Computed values

[r2SCAN+rVV10] isolated Mo adatom on Ru(0001) under 1.5% biaxial tensile strain: shortest distance to an Ru atom at the most stable adsorption site = 2.34 Å, height h at the preferred adsorption site, above the top atom of the clean surface = 1.67 Å, net Bader charge at the lowest-energy adsorption site = 0.51 e, adatom spin moment magnitude (Hirshfeld) at the preferred adsorption site = 0.00 μ_B, E_hcp − E_fcc = -0.516 eV